{"compound": "C dangling bond (backed by three Si, a C adatom over a second-layer C) near the interface of nitrided SiO2 on the polar faces of 4H-SiC", "system": "0.5 Å into the amorphous SiO2 from interface 1, the Si face, (0001), of 4H-SiC against nitrided SiO2, total charge +1, reaction: C-H + H in a bond of the channel → bare C + H2", "method": "HSE", "remark": "one path at one site in one model; the bonds that change differ from those named; an end point may not be fully relaxed; the path dips below its end; this method missed its lab check", "energy of the final state relative to the neutral dangling bond alone, H2 in the gas and a hole at the valence edge of 4H-SiC [eV]": -2.37}